First-principles data

Crystal  Space group  System  Theory  Remark  Result
SrFe₂P₂  #139  -  PBEsol+DMFT  -  largest paramagnetic-state d-shell local moment at long times 0.190 Bohr magnetons; largest instantaneous d-electron local moment 1.680 Bohr magnetons; quasiparticle mass enhancement 1.305
ZrPd₃  #139  (100)-oriented surface, film thickness 4.0 Å  PBEsol+DMFT  -  largest paramagnetic-state d-shell local moment at long times 0.016 Bohr magnetons; largest instantaneous d-electron local moment 0.746 Bohr magnetons; quasiparticle mass enhancement 1.015
MnCo₄Te₆  #148  -  PBEsol+DMFT  not the ground state  largest paramagnetic-state d-shell local moment at long times 3.009 Bohr magnetons; largest instantaneous d-electron local moment 3.256 Bohr magnetons
NbIr₂Co  #123  Mn-on-Co substitution, on 1 of 8 sublattice sites  PBEsol+DMFT  -  largest paramagnetic-state d-shell local moment at long times 2.815 Bohr magnetons; largest instantaneous d-electron local moment 3.161 Bohr magnetons